DFT results

rigid-ion Morse (force field) gives NiBa3O4 in R-3c an atomic volume of 18.9 Å³/atom.